When the band of the antisymmetric C-H stretch of CH3 bonded to Al (6 modes per cell) at the reacting site after the step O-SiMe3* + [AlMe2(OiPr)]2 → O-Al2Me3(OiPr)2* + SiMe4 (earlier: SiMe3(NMe2) binds at O-H and loses NMe2 as HNMe2) on OH-terminated α-cristobalite SiO<sub>2</sub>(101) with 4.9 single Si-OH groups per nm² (1.6 nm² cell) is calculated with rev-vdW-DF2 (remark: such values missed their lab check in r2SCAN+rVV10; the product may have lower forms), the intensity-weighted average harmonic wavenumber is 2988 cm^-1.
When the (Ti<sub>Hf</sub>–Si<sub>Hf</sub>) defect complex in monoclinic hafnium oxide (charge -1, C1 symmetry, local vibrational mode: the 2nd highest of 3, mainly a stretch of O-Si) is calculated with HSE06 at r2SCAN's lattice (remark: its lab check passed, but had no case like this), the harmonic wavenumber is 890 cm^-1.